DFT results

According to r2SCAN+rVV10, a surface Si atom (bonded to 3 Si, and to Si of the adsorbate; 0.3 Å below the adsorbate-free surface's top heavy atom) beside reacted Si2Cl6 (split into Cl5Si2 (on Si) and Cl (on Si)) on bare Si(100), with buckled dimers (p(2×2)) (coverage 0.85 per nm²) (remark: other products may be lower) has a lower end of the Si–Si bond-length range of 2.36 Å, a largest bonded Si–Si distance of 2.41 Å and a d(Si_surf–Si_ads) of 2.33 Å.